crystal  symmetry  system  method  remark  result
amorphous HfO2 surface at a coverage of 6.7 OH per nm²  -  Cl atom (in Cl5W; bonded to W; Cl-W 2.27 Å; one of 3 alike) of reacted WCl6 (split into Cl5W (on Hf and O) and Cl (on Hf)), adsorption density 0.84 nm⁻²  r2SCAN on r2SCAN+rVV10 geometries  one small patch, and a learned potential made the glass; other products may be lower; less sure, as electrons probably drifted into a level that the hole pulls down  Cl Bader charge (core-hole state, incl. hole charge) 0.12 e; Bader electrons gained by the adsorbate upon core-hole creation (overestimates the charge transfer) 0.18
gas-phase ligand exchange between Ga(CH3)3 and BBr3 to form Ga(CH3)2Br and BBr2CH3  -  -  PBE0-D3(BJ)//ωB97X-D3(BJ)  not checked against measurements  enthalpy of the singlet transition state relative to the separated reactants at 298 K 13.8 kJ/mol
wurtzite aluminum nitride  -  B_Al–Zr_Al, charge 0, spin 1/2, about C1 symmetry, nucleus: N with 3 Al at 1.86 to 1.87 Å and 1 Zr at 2.11 Å, 2.11 Å from the atom with the most spin  DD-PBE0 on HSE06 geometries  -  isotropic hyperfine parameter A_iso of ¹⁴N -1.47 MHz; nitrogen-14 anisotropic hyperfine parameter (A∥ − a)/2 1.70 MHz; ¹⁴N NQCC -0.67 MHz; site spin magnetisation (Voronoi-cell integration) 0.043 electrons
layered hexagonal (held flat) ZnO with Ga on 4.17% of the cation sites and compensating vacancies on 2.08% of the cation sites  -  stress-free, one quasi-random Zn45Ga2O48 cell  r2SCAN+rVV10  -  Bader charge of Zn (average) 1.31 e; Bader charge of Ga (average) 1.94 e; Bader charge of O (average) -1.31 e
•N≡Ga3 dangling bond with an added F, near the interface of Si3N4 on polar-face GaN  -  1.1 Å deep in GaN, interface 2, N-face (000-1) GaN/Si3N4  r²SCAN  one site in one model; the site was built around H, so may be tight; a lower structure may be missing; the passivant doesn't stay bonded at the defect; the defect moves or rebonds away from this site; not checked against measurements  E_bind(F) w.r.t. F_i 4.9 Å into GaN, positive if bound, E_F = E_midgap of GaN 1.60 eV; binding energy (positive if bound) relative to interstitial F 4.9 Å into the GaN, Fermi level at the CBM of GaN 1.32 eV
clean GaAs(110) surface  -  recoil ejection of Ga from the surface, Ga sitting 0.66 Å below the top atom, 3-fold coordinated to substrate As, kicked straight out along the normal, lateral cell area 1.35 nm², 0 K  r2SCAN molecular dynamics  not checked against measurements; from the kinematics of one elastic head-on hit from behind, so not a sputtering threshold  minimum incident He ion energy to reach the recoil threshold 30.5 eV; minimum incident Ne ion energy to reach the recoil threshold 9.00 eV; minimum incident Ar ion energy to reach the recoil threshold 6.77 eV; minimum incident Kr ion energy to reach the recoil threshold 6.32 eV; minimum incident Xe ion energy to reach the recoil threshold 6.92 eV; minimum incident electron energy to transfer the threshold recoil energy 171 keV
hexagonal lanthana  P-3m1  Zr_La–O_i, charge +2, spin 1/2, about C1 symmetry, nucleus: O with 4 La at 2.37 to 2.40 Å, 2.76 Å from the atom with the most spin  HSE  -  ¹⁷O A-tensor eigenvalue of smallest magnitude 0.26 MHz; ¹⁷O A-tensor eigenvalue of intermediate magnitude 0.34 MHz; ¹⁷O A-tensor eigenvalue of largest magnitude -18.0 MHz; core-polarization contribution to the ¹⁷O isotropic hyperfine coupling constant 5.13 MHz
the reaction CH3OH* → CH3* + OH* on Mo(110) precovered with 1.7 C6H6 per nm²  -  1.75 nm² cell  r2SCAN+rVV10//rev-vdW-DF2  the same calculation in rev-vdW-DF2 missed its lab check on clean surfaces' barriers; the program warned about an electronic state; the clean surface's cell may differ in width  transition-state destabilisation relative to the clean surface, both energies referenced to the gas (positive = less stable) -0.08 eV
Si substituting for Al at the Σ5 (310)[001] symmetric tilt grain boundary in θ-CuAl2  -  1.1 at/nm² of solute  LAK + Landauer transport  the same calculation in r2SCAN missed its lab check on pure metals' clean boundaries; may include another fault beside the boundary; may not be converged  RA_doped − RA_clean 0.035 fΩ m²; specific resistance 0.559 fΩ m²; average reflection probability R 33.7 %; G/A (Landauer) 0.6033 ×10¹⁵ S/m²
bare a-Al2O3  -  etch step CCl4(g) → CCl3 (near the surface, with no covalent bond to it) + Cl (on 1 Al), with the surface's Al-O formed, where the CCl3 is held as a cation (CCl4 breaking its C-Cl bond), periodic slab with a lateral area of 1.11 nm²  r2SCAN+rVV10  one patch of a glass that a learned potential made  change in outward dipole moment per cell from the initial surface to the adsorbed products 0.74 e Å
gaseous TiPh(OMe)3  -  name: trimethoxo(phenyl)titanium  PBE0-D3(BJ)//ωB97X-D3(BJ)  not checked against measurements  VIE 8.40 eV; IP_ad 7.77 eV; adiabatic electron affinity E_ea 0.65 eV; E(neutral) − E(anion) at the anion's equilibrium geometry 1.32 eV
a-In–Ga–Zn–O with cation ratio In:Ga:Zn = 2:3:1  -  In atom (bonded to 5 O and 1 H; to 6 O without the defect; 2.23 Å from the defect) at an O vacancy holding one H (charge +1; as H on metal; the missing O was bonded to 2 In, 1 Ga and 1 Zn; nearest metals Ga at 2.1 Å, In at 2.2 Å, Zn at 2.3 Å, In at 2.9 Å and Ga at 3.5 Å)  r²SCAN  such values missed their lab check, which had only other elements; a learned potential made the glass; the sign means little, as η is near 1  nuclear quadrupole interaction constant C_Q(¹¹⁵In) -221 MHz; EFG tensor asymmetry 0.95
niobium diboride (NbB2)  P6/mmm  interstitial Ag (Ag_i) diffusion  optB86b-vdW on r2SCAN geometries  not checked against measurements  migration barrier within the (001) plane 3.80 eV; upper limit on the migration energy for diffusion in all three dimensions 3.85 eV; transition-state solution energy of Ag, highest saddle, vs. elemental bulk Ag 13.04 eV; energy of the true interstitial relative to the lowest-energy configuration, in which it occupies a host site 3.70 eV; direct interstitial hopping barrier (no intermediate substitutional configuration) 0.10 eV
vacant N site near the boundary between Al2SiO5 and GaN(0001)  -  4.1 Å into the GaN from interface 1, the Ga face, (0001), of GaN against Al2SiO5, at a site bonded to 4 Ga, Fermi level at the VBM of GaN, against N2 molecules  HSE  one site in one model; not checked against measurements  formation energy of the defect with charge q = +3 0.29 eV; formation energy of the defect with charge q = +2 0.74 eV; formation energy of the defect with charge q = +1 1.12 eV; formation energy of the defect with charge q = 0 4.08 eV; formation energy of the defect with charge q = -1 7.13 eV
aqueous-phase Si–O bond cleavage by H2O, aided by NH3, in the SiO_xN_y model cluster Si(NH2)2(OH)-OSiH3  -  extra explicit waters: 3, etchant: 1 M, mechanism: associative  PBE0-D3(BJ)/SMD//B3LYP-D4  this method missed its lab check  Gibbs free energy change from the separated reactants to the product complex at 25 °C 22.3 kJ/mol
amorphous As2Se3  -  reaction As-As + HCl → As-Cl + H-As of one molecule with one As-As bond, mean over 3 typical bonds  r2SCAN on r2SCAN+rVV10 geometries  the same calculation in r2SCAN+rVV10 missed its lab check on reaction energies; a learned potential made the glass; many such bonds gave no path; at some sites the attacked bond doesn't fully break  reaction energy relative to the gas-phase molecule and the pristine glass (negative = exothermic) 0.56 eV
orthorhombic (Pca2_1) Hf0.5Zr0.5O2(001) ferroelectric capacitor with W(110) electrodes at zero bias  -  abrupt-interface single-domain slab with 8 cation planes, ordered cation arrangement, +2% equibiaxial strain, film lattice imposed in plane on bcc W, zero of polarization at cubic fluorite  RPBE on r2SCAN+rVV10 geometries  the same calculation in HSE06 missed its lab check  electron barrier height for polarization directed toward the interface 1.84 eV
single W atom adsorbed on Cu(110) at a biaxial strain of −3%  -  -  GGA-PBEsol  not checked against measurements; the adatom is metastable, as it's lower once it enters or rearranges the surface; the adatom is partly embedded, or the surface buckles under it  minimum activation energy for surface diffusion by hopping 0.419 eV; ΔE_hop, second easiest direction 2.623 eV; adatom–surface atom exchange barrier, E_ex 0.162 eV
H_i near HfO2/In-terminated InAs(001)  -  2.1 Å into the InAs from interface 1, the upper cation-terminated (001) face of InAs against HfO2, bonded to 1 As at charge +1, bonded to 1 In at charge -1  HSE  one site in one model; shallow levels aren't counted  thermodynamically stable charge state for all Fermi levels in the InAs gap 1 e
wurtzite GaN  P63mc  F on N's site next to interstitial H, net spin 0 μB at charge +3 and 1 μB at charge +2  r²SCAN  one charge is never the lowest (negative U); the pair isn't bound at some charges  generalised configuration coordinate offset ΔQ between the +3 and +2 charge states 3.33 amu^½ Å; maximum atomic displacement between charge states +3 and +2 0.63 Å
zinc-blende-type ZnS alloyed with Mg at a cation fraction of 4.17%  -  fully relaxed Zn46Mg2S48 supercell, one special quasi-random structure  GGA-PBEsol  not checked against measurements  ΔE relative to wurtzite -4.7 meV per formula unit
bond-breaking step CH3CH(CH3)OH* → CH3C(CH3)OH* + hydrogen adatom on iridium (111) with a preadsorbed PF3 density of 2.9 nm⁻²  -  simulation cell of 1.03 nm² in the surface plane  harmonic transition-state theory on optB88-vdW//rev-vdW-DF2  the same calculation in rev-vdW-DF2 missed its lab check on clean surfaces' barriers; any barrier to entering the layer is left out; may be too fast, as any rise to the separated fragments isn't counted  log10(reaction probability per collision from the gas) at 300 °C, site blocking by the layer ignored -0.3
a-In–Ga–Zn–O with cation ratio In:Ga:Zn = 10:1:1  -  O atom (bonded to 4 In; 3.42 Å from the defect) at an O vacancy (charge +2; the missing O was bonded to 2 In and 1 Zn; nearest metals Zn at 2.2 Å, In at 2.3 Å, In at 2.9 Å, Ga at 3.0 Å and In at 3.6 Å)  r²SCAN  such values missed their lab check; a learned potential made the glass  ¹⁷O quadrupole coupling constant (C_Q) -3.92 MHz; EFG tensor asymmetry 0.35
TiO2 (anatase, (101) surface, no adsorbates)  -  ordered monolayer of the phosphonic acid C11H26NO3P (R-PO(OH)2 → RPO3H* + H*, R = 11-aminoundecyl, H* on a surface anion), 2.58 molecules per square nanometre, with 1 in the computational cell  r2SCAN+rVV10 on rev-vdW-DF2 geometries  this kind of calculation missed its lab check; such changes were mostly too negative  surface-dipole contribution to the work function change on coating (vacuum-level step, no band bending) -1.64 eV